DFT results

Within r2SCAN meta-GGA, PdTa2W [P4/nmm] is found to have an atomic volume of 16.6 Å³/atom.

Within RPBE, ordered NiGe0.5Si0.5 [P2_1/m] (remark: +2.51 eV on another face) is found to have a RPBE adsorption energy difference E_ads(C) − E_ads(O) of 3.14 eV.

Within r2SCAN meta-GGA, HfRaS3 [Pnma] is found to have a r2SCAN high-frequency relative permittivity of 7.78.

Within r²SCAN+rVV10, O3Rb2Th(001) [Immm] is found to have a specific surface energy of 0.28 J m⁻².

Neutral V_Cl in BBa2Cl17Zr6 [I4/m] was studied in r²SCAN+rVV10, where its ΔM_tot per vacancy equals 0.97 μ_B.

θ-NTa(10-10) [P-6m2] was studied in r2SCAN meta-GGA, where its specific surface energy equals 3.08 J m⁻².

BrCl6Mg2Rb3 [P4/mmm] was studied in r²SCAN+rVV10, where its self-trapped hole (STH) binding energy equals 0.45 eV and its hole polaron level above the VBM equals 2.13 eV.

GaHf2NY(011) [Cmcm] was studied in r2SCAN meta-GGA, where its work function equals 3.51 eV.